First-principles data

When Au₂Ca₃Sn₂ in C2/m is calculated with r2SCAN meta-GGA, the elastic constant (C44) is 32.8 GPa, the elastic constant (C55) is 29.6 GPa, the elastic constant (C66) is 19.1 GPa, the elastic constant (C15) is 7.1 GPa, the elastic constant (C25) is 9.2 GPa and the elastic constant (C35) is 10.5 GPa.